Computed values

| Formula | Case | Functional | Remark | Result |
|---|---|---|---|---|
| Si(111) terminated with one H per outermost Si atom | etch step (*Si)SiH3 + HCl(g) → *SiH + SiH3Cl(g) (HCl breaking the last Si-Si back bond), simulation cell with a 1.15 nm² cross-section parallel to the surface | RPBE//r2SCAN+rVV10 | r2SCAN+rVV10 missed its lab check on barriers | activation barrier (from the adsorbed state) 1.59 eV; transition-state energy (relative to the separated reactants) 1.65 eV; reverse barrier (from the adsorbed products) 2.30 eV; overall barrier (largest rise from any state to a later one, desorption included) 1.65 eV |
| SiO$_2$(0001) (α-quartz, 9.7 geminal SiOH/nm²) | etch step (*O)SiF3 + HCl(g) + H2O(g) → *OH + H2O(g) + SiClF3(g) (HCl breaking the last Si-O back bond, with H2O as the proton's relay; once the site has reacted with 1 HF), computational cell spanning 1.44 nm² in the surface plane | RPBE//r2SCAN+rVV10 | r2SCAN+rVV10 missed its lab check on barriers; a proton is already shared or passed in the adsorbed state | activation barrier (from the adsorbed state) 1.94 eV |